Simulation summary

Task: estimate the DFT (PBEsol) result for RbZnCrF6 (P312).
Answer: second-order elastic constant C44 14.34 GPa, largest local magnetic moment (spin contribution) 2.803 μ_B, VRH Poisson's ratio 0.324, polycrystalline longitudinal sound velocity 4.050 km s⁻¹, isotropic aggregate V_S 2.068 km s⁻¹ and Debye temperature Θ_D from the average sound velocity 272.5 K

Task: estimate the PET-OMAD-S (machine-learned potential) result for Cu3InSnBi (R3).
Answer: second-order elastic constant C44 1.02 GPa and VRH Poisson's ratio 0.482

Q: What does EAM (force field) give for FeCoPd2 (P3m1)?
A: The second-order elastic constant C44 is 46.42 GPa, the VRH Poisson's ratio is 0.361, the polycrystalline longitudinal sound velocity is 4.896 km s⁻¹, the isotropic aggregate V_S is 2.280 km s⁻¹ and the Debye temperature Θ_D from the average sound velocity is 323.2 K.

Q: What does DFT (PBEsol) give for HfCd (#129) (fixed HfAg cell)?
A: The second-order elastic constant C44 is 99.65 GPa.

Q: What does MACE-MPA-0 (machine-learned potential) give for Cs2MoOCl5 (#107)?
A: The second-order elastic constant C44 is 3.36 GPa, the VRH Poisson's ratio is 0.333, the polycrystalline longitudinal sound velocity is 1.904 km s⁻¹, the isotropic aggregate V_S is 0.954 km s⁻¹ and the Debye temperature Θ_D from the average sound velocity is 101.0 K.

Task: estimate the PET-OMat-S (machine-learned potential) result for WRu2Zn (P4/mmm).
Answer: second-order elastic constant C44 104.6 GPa, VRH Poisson's ratio 0.320, polycrystalline longitudinal sound velocity 5.102 km s⁻¹, isotropic aggregate V_S 2.624 km s⁻¹ and Debye temperature Θ_D from the average sound velocity 359.2 K

Task: estimate the r2SCAN meta-GGA result for In2Al4As3Bi3 (#156) (fixed In2Al4As3Sb3 cell).
Answer: second-order elastic constant C44 23.51 GPa, VRH Poisson's ratio 0.311, polycrystalline longitudinal sound velocity 4.093 km s⁻¹, isotropic aggregate V_S 2.145 km s⁻¹ and Debye temperature Θ_D from the average sound velocity 235.4 K

Task: estimate the r2SCAN meta-GGA result for LiNbRuSi (#216).
Answer: second-order elastic constant C44 129.8 GPa, VRH Poisson's ratio 0.285, polycrystalline longitudinal sound velocity 6.752 km s⁻¹, isotropic aggregate V_S 3.699 km s⁻¹ and Debye temperature Θ_D from the average sound velocity 513.8 K